Calculated properties

[r2SCAN+rVV10] monoclinic AgCdInSe3 (#8): magnetization M = 0.00 μB per atom